With r2SCAN+rVV10, we obtain for KYSn₄S₁₀ (space group No. 12) a monolayer ionization potential of 7.29 eV, a work function difference ΔΦ between the two faces of a free-standing layer of 0.00 eV, a computed bandgap difference ΔEg (isolated layer minus bulk crystal) of 0.17 eV, a net sheet magnetisation of a free-standing layer of 0 μB per nm² and an exfoliation energy per unit area of 15.9 meV/Å².